Relaxed structures from a DFT study of these cases:
- bulk tetragonal (P4mm) BaTiO3; stress-free
- bulk cubic perovskite SrRuO3; stress-free
- bulk fcc Ir; stress-free
- a shorted capacitor of tetragonal (P4mm) BaTiO3 (001) on SrO-ended SrRuO3(001) and under Ir(001); 17 cation planes thick, ending in TiO2, cubic perovskite SrRuO3 and fcc Ir strained to fit the film, abrupt single-domain model

They can include metastable forms, forms that only their symmetry keeps from distorting, and reference structures, such as a clean host or a free molecule. Many lattices were held, and may come from another functional. Learned potentials proposed many of the starting structures, and made any amorphous part.

A periodic stack of film and electrode (8 Ba, 10 Ir, 36 O, 3 Ru, 4 Sr and 9 Ti atoms), relaxed in r2SCAN+rVV10 with its third lattice vector free:
70
Lattice="3.9652 0 0 0 3.9652 0 0 1.9826 57.7833" pbc="T T T"
O 1.983 1.983 0.045
Ti 1.983 1.983 1.894
O 0 1.983 2.02
O 1.983 3.965 2.02
Ba 0 3.965 3.981
O 1.983 1.983 4.091
Ti 1.983 1.983 5.939
O 0 1.983 6.067
O 1.983 3.965 6.067
Ba 0 3.965 8.031
O 1.983 1.983 8.142
Ti 1.983 1.983 9.99
O 0 1.983 10.118
O 1.983 3.965 10.118
Ba 0 3.965 12.081
O 1.983 1.983 12.192
Ti 1.983 1.983 14.04
O 0 1.983 14.168
O 1.983 3.965 14.168
Ba 0 3.965 16.132
O 1.983 1.983 16.242
Ti 1.983 1.983 18.089
O 0 1.983 18.217
O 1.983 3.965 18.218
Ba 0 3.965 20.182
O 1.983 1.983 20.293
Ti 1.983 1.983 22.142
O 0 1.983 22.268
O 1.983 3.965 22.268
Ba 0 3.965 24.227
O 1.983 1.983 24.342
Ti 1.983 1.983 26.195
O 0 1.983 26.316
O 1.983 3.965 26.316
Ba 0 3.965 28.25
O 1.983 1.983 28.386
O 0 1.983 30.315
Ti 1.983 1.983 30.278
O 1.983 3.965 30.309
Ir 0 1.983 32.36
Ir 1.983 3.965 32.354
Ir 1.983 1.983 34.207
Ir 0 3.965 34.172
Ir 0 1.983 36.064
Ir 1.983 3.965 36.08
Ir 1.983 1.983 37.984
Ir 0 3.965 37.993
Ir 0 1.983 39.643
Ir 1.983 3.965 39.928
O 1.983 3.965 41.984
Sr 0 1.983 42.476
Ru 1.983 3.965 44.016
O 1.983 1.983 44.067
O 0 3.965 44.067
O 1.983 3.965 45.971
Sr 0 1.983 46.055
O 1.983 1.983 47.936
O 0 3.965 47.933
Ru 1.983 3.965 47.928
Sr 0 1.983 49.867
O 1.983 3.965 49.879
Ru 1.983 3.965 51.833
O 1.983 1.983 51.893
O 0 3.965 51.893
Sr 0 1.983 53.721
O 1.983 3.965 53.837
O 1.983 1.983 55.744
O 0 3.965 55.744
Ti 1.983 3.965 55.654
Ba 0 1.983 57.709
